With r2SCAN shifted to the HSE06 gap, we obtain for K2Cu(SeO4)2 [#2] a static refractive index n(0) of 1.58, an electronic dielectric constant of 2.49, a RI at 589 nm of 1.60, a long-wavelength refractive-index anisotropy of 0.079, a 589 nm birefringence of 0.090 and a reciprocal dispersive power of 45.

Calculations on La2Ni2Ru [#15] with r2SCAN meta-GGA yield a bare plasma frequency ωpl of 2.41 eV, an rms Fermi velocity ⟨v_F²⟩^(1/2) of 2.25 ×10⁵ m/s, a ρλ of 20.6 ×10⁻¹⁶ Ω m², a plasma frequency along the direction where it is lowest of 2.01 eV, a highest plasma frequency ωp in any direction of 2.99 eV and a figure of merit ρλ along the optimal transport axis of 14.1 ×10⁻¹⁶ Ω m².

With r2SCAN shifted to the HSE06 gap, we obtain for LiErSeS [#160] (remark: 4f levels left out) an energy at which direct absorption first reaches 1 per micrometre of 3.81 eV, a calculated absorption onset energy minus bandgap of 1.16 eV, an energy at which direct absorption first reaches 10 per micrometre of 3.85 eV, an α at 589 nm (direct transitions only) of 0.00 per μm and a η_max of an ideal 0.5 μm thick solar cell (direct transitions only) of 0.1 %.

With r2SCAN meta-GGA, we obtain for Hf3TaGa2 [Fmm2] a density of states at the Fermi level of 0.63 per eV per atom.

Calculations on ScZr12Zn3 [P4/mmm] with r2SCAN meta-GGA yield a reflectance dip wavelength of 390 nm and a reflectance at the dip of 49 %.

With r2SCAN meta-GGA, we obtain for VNiRhPd [#119] a nearest-neighbour bond length d(Ni–Pd) of 2.57 Å and a nearest-neighbour bond length d(V–Rh) of 2.57 Å.

With r2SCAN meta-GGA, we obtain for TiCuAgZn [#216] an imaginary dielectric function ε2 (interband only) at 0.5 eV of 23, an imaginary dielectric function ε2 (interband only) at 0.75 eV of 37, an imaginary dielectric function ε2 (interband only) at 1 eV of 36, an imaginary dielectric function ε2 (interband only) at 1.25 eV of 27, an imaginary dielectric function ε2 (interband only) at 1.5 eV of 17 and an imaginary dielectric function ε2 (interband only) at 2 eV of 13.

With r2SCAN meta-GGA, we obtain for Ca2Pt4AgGa3 [#115] a real part of the relative permittivity at 633 nm of -6.8 and an imaginary relative permittivity (2nk) at 633 nm of 16.

Calculations on Y6Si2SbTe3 [#12] with r2SCAN+rVV10 yield a bare plasma frequency ωpl of 2.90 eV, an rms Fermi velocity ⟨v_F²⟩^(1/2) of 6.61 ×10⁵ m/s, a ρλ of 39.5 ×10⁻¹⁶ Ω m², a plasma frequency along the direction where it is lowest of 2.55 eV, a highest plasma frequency ωp in any direction of 3.18 eV and a figure of merit ρλ along the optimal transport axis of 33.8 ×10⁻¹⁶ Ω m².

With r2SCAN meta-GGA, we obtain for Sr3Zn [Pnma] a density of states at the Fermi level of 0.81 per eV per atom.

Calculations on RbVO(SO4)2 [#19] with r2SCAN meta-GGA yield a mean atomic volume of 14.3 Å3/atom.

With r2SCAN meta-GGA, we obtain for Sc5AgGa4 [#123] a real part of the relative permittivity at 633 nm of -1.7 and an imaginary relative permittivity (2nk) at 633 nm of 22.